Simulation summary

r2SCAN run on Y4Zn2In5 (space group P2/m) finished: interband imaginary permittivity ε″ at 0.5 eV = 75, interband imaginary permittivity ε″ at 0.75 eV = 41, interband imaginary permittivity ε″ at 1 eV = 27, interband imaginary permittivity ε″ at 1.25 eV = 20, interband imaginary permittivity ε″ at 1.5 eV = 18, interband imaginary permittivity ε″ at 2 eV = 19
r2SCAN run on CsCl-type EuCd finished: interband imaginary permittivity ε″ at 0.5 eV = 53, interband imaginary permittivity ε″ at 0.75 eV = 44, interband imaginary permittivity ε″ at 1 eV = 30, interband imaginary permittivity ε″ at 1.25 eV = 22, interband imaginary permittivity ε″ at 1.5 eV = 12, interband imaginary permittivity ε″ at 2 eV = 9.4
r2SCAN run on Sc8Ge3SiTe4 (space group R-3m) finished: interband imaginary permittivity ε″ at 3 eV = 12, interband imaginary permittivity ε″ at 5 eV = 7.5
r2SCAN run on Mg5NiCu4 (space group P4/mmm) finished: interband imaginary permittivity ε″ at 0.5 eV = 57, interband imaginary permittivity ε″ at 0.75 eV = 34, interband imaginary permittivity ε″ at 1 eV = 20, interband imaginary permittivity ε″ at 1.25 eV = 15, interband imaginary permittivity ε″ at 1.5 eV = 15, interband imaginary permittivity ε″ at 2 eV = 19
r2SCAN run on monoclinic Ti3Pt7 (space group C2/m) finished: interband imaginary permittivity ε″ at 3 eV = 30, interband imaginary permittivity ε″ at 5 eV = 8.5
r2SCAN run on triclinic Co4Al11 (space group P-1) finished: interband imaginary permittivity ε″ at 0.5 eV = 57, interband imaginary permittivity ε″ at 0.75 eV = 31, interband imaginary permittivity ε″ at 1 eV = 28, interband imaginary permittivity ε″ at 1.25 eV = 27, interband imaginary permittivity ε″ at 1.5 eV = 24, interband imaginary permittivity ε″ at 2 eV = 22
r2SCAN run on MgRu3Si2 (space group P4/mmm) finished: interband imaginary permittivity ε″ at 3 eV = 14, interband imaginary permittivity ε″ at 5 eV = 5.6
r2SCAN run on Au5Sb (space group C2/m) finished: interband imaginary permittivity ε″ at 3 eV = 10, interband imaginary permittivity ε″ at 5 eV = 5.8
r2SCAN run on Ti2IrPdCu2In2 (space group P-4m2) finished: interband imaginary permittivity ε″ at 3 eV = 16, interband imaginary permittivity ε″ at 5 eV = 9.3
r2SCAN run on monoclinic Sr2RhZn2 (space group C2/m) finished: interband imaginary permittivity ε″ at 0.5 eV = 70, interband imaginary permittivity ε″ at 0.75 eV = 46, interband imaginary permittivity ε″ at 1 eV = 29, interband imaginary permittivity ε″ at 1.25 eV = 20, interband imaginary permittivity ε″ at 1.5 eV = 16, interband imaginary permittivity ε″ at 2 eV = 15
r2SCAN run on orthorhombic Sc6MgIr5 (space group Immm) finished: interband imaginary permittivity ε″ at 3 eV = 8.9, interband imaginary permittivity ε″ at 5 eV = 15
r2SCAN run on ScCr6Si6 (space group P6/mmm) finished: interband imaginary permittivity ε″ at 0.5 eV = 55, interband imaginary permittivity ε″ at 0.75 eV = 42, interband imaginary permittivity ε″ at 1 eV = 40, interband imaginary permittivity ε″ at 1.25 eV = 23, interband imaginary permittivity ε″ at 1.5 eV = 20, interband imaginary permittivity ε″ at 2 eV = 18
r2SCAN run on tetragonal Zr4PtZn (space group I422) finished: interband imaginary permittivity ε″ at 0.5 eV = 142, interband imaginary permittivity ε″ at 0.75 eV = 69, interband imaginary permittivity ε″ at 1 eV = 60, interband imaginary permittivity ε″ at 1.25 eV = 38, interband imaginary permittivity ε″ at 1.5 eV = 28, interband imaginary permittivity ε″ at 2 eV = 18
r2SCAN run on tetragonal CoNiZnAl (space group P4mm) finished: interband imaginary permittivity ε″ at 0.5 eV = 44, interband imaginary permittivity ε″ at 0.75 eV = 29, interband imaginary permittivity ε″ at 1 eV = 34, interband imaginary permittivity ε″ at 1.25 eV = 30, interband imaginary permittivity ε″ at 1.5 eV = 26, interband imaginary permittivity ε″ at 2 eV = 16
r2SCAN run on PaP (space group Fm-3m) finished: interband imaginary permittivity ε″ at 0.5 eV = 55, interband imaginary permittivity ε″ at 0.75 eV = 60, interband imaginary permittivity ε″ at 1 eV = 26, interband imaginary permittivity ε″ at 1.25 eV = 13, interband imaginary permittivity ε″ at 1.5 eV = 12, interband imaginary permittivity ε″ at 2 eV = 5.7
r2SCAN run on rhombohedral La6Rh2PtN (space group R3) finished: interband imaginary permittivity ε″ at 0.5 eV = 69, interband imaginary permittivity ε″ at 0.75 eV = 44, interband imaginary permittivity ε″ at 1 eV = 31, interband imaginary permittivity ε″ at 1.25 eV = 23, interband imaginary permittivity ε″ at 1.5 eV = 20, interband imaginary permittivity ε″ at 2 eV = 14
r2SCAN run on tetragonal SrIr2Si2 (space group P4/nmm) finished: interband imaginary permittivity ε″ at 0.5 eV = 53, interband imaginary permittivity ε″ at 0.75 eV = 44, interband imaginary permittivity ε″ at 1 eV = 41, interband imaginary permittivity ε″ at 1.25 eV = 33, interband imaginary permittivity ε″ at 1.5 eV = 21, interband imaginary permittivity ε″ at 2 eV = 12
r2SCAN run on monoclinic Sc6PdP2Se3 (space group C2/m) finished: interband imaginary permittivity ε″ at 0.5 eV = 49, interband imaginary permittivity ε″ at 0.75 eV = 34, interband imaginary permittivity ε″ at 1 eV = 21, interband imaginary permittivity ε″ at 1.25 eV = 11, interband imaginary permittivity ε″ at 1.5 eV = 6.7, interband imaginary permittivity ε″ at 2 eV = 5.7
r2SCAN+rVV10 run on cubic Rb3Sn4Br12 (space group Im-3) finished: interband imaginary permittivity ε″ at 0.5 eV = 0.25, interband imaginary permittivity ε″ at 0.75 eV = 0.14, interband imaginary permittivity ε″ at 1 eV = 0.08, interband imaginary permittivity ε″ at 1.25 eV = 0.05, interband imaginary permittivity ε″ at 1.5 eV = 0.03, interband imaginary permittivity ε″ at 2 eV = 0.14
r2SCAN run on tetragonal Ca2Au2Al6Si3 (space group I4mm) finished: interband imaginary permittivity ε″ at 0.5 eV = 54, interband imaginary permittivity ε″ at 0.75 eV = 42, interband imaginary permittivity ε″ at 1 eV = 27, interband imaginary permittivity ε″ at 1.25 eV = 27, interband imaginary permittivity ε″ at 1.5 eV = 22, interband imaginary permittivity ε″ at 2 eV = 23
r2SCAN+rVV10 run on orthorhombic LaY2Bi3 (space group Immm) finished: interband imaginary permittivity ε″ at 3 eV = 13, interband imaginary permittivity ε″ at 5 eV = 9.1
r2SCAN run on Co2NbSn (space group Fm-3m) finished: interband imaginary permittivity ε″ at 3 eV = 23, interband imaginary permittivity ε″ at 5 eV = 11
r2SCAN run on rhombohedral Mg3Pt3In (space group R-3m) finished: interband imaginary permittivity ε″ at 0.5 eV = 99, interband imaginary permittivity ε″ at 0.75 eV = 58, interband imaginary permittivity ε″ at 1 eV = 32, interband imaginary permittivity ε″ at 1.25 eV = 21, interband imaginary permittivity ε″ at 1.5 eV = 18, interband imaginary permittivity ε″ at 2 eV = 13
r2SCAN run on orthorhombic HfWB2 (space group Amm2) finished: interband imaginary permittivity ε″ at 0.5 eV = 35, interband imaginary permittivity ε″ at 0.75 eV = 41, interband imaginary permittivity ε″ at 1 eV = 42, interband imaginary permittivity ε″ at 1.25 eV = 37, interband imaginary permittivity ε″ at 1.5 eV = 32, interband imaginary permittivity ε″ at 2 eV = 23